double perovskite Sr2GdRuO6 / r2SCAN / theoretical band gap 1.09 eV
Cs2Pb2Se3 (I213) / G0W0 with spin-orbit coupling / theoretical band gap 1.67 eV
CaMg7Ga16Te16Se16 (C2) / HSEsol / theoretical band gap 2.42 eV
Cd3Ga2Te6 (C2) / r²SCAN+rVV10 / theoretical band gap 1.14 eV
Co2MnAl (Fm-3m) / r2SCAN / theoretical band gap 0.00 eV
CuGeSiP3 (Cm) / r2SCAN / theoretical band gap 0.00 eV
ScHf2N3 (P-3m1) / HSE06 / theoretical band gap 0.00 eV
actinium trihydride (Fm-3m) / HSE06 / theoretical band gap 1.26 eV
LaAu3Si2 (Cmcm) / r²SCAN+rVV10 / theoretical band gap 0.00 eV
MgAl2GeN4 (I-42m) / DD-r²SCANH with spin-orbit coupling / theoretical band gap 5.63 eV
Cu2HgGeTeSe3 (Cm) / r²SCAN+rVV10 / theoretical band gap 0.00 eV
Ba4Au7SbF32 (P1) / HSE06 / theoretical band gap 3.78 eV
PaMgPt2 (Fm-3m) / r2SCAN / theoretical band gap 0.00 eV
AgZn2BO4 (I-42m) / r²SCAN+rVV10 / theoretical band gap 0.94 eV
Ga4SnSb2Te (I-42m) / HSE06+D3 / theoretical band gap 1.00 eV
thallous tetrafluoroborate (Pnma) / HSE06 / theoretical band gap 6.77 eV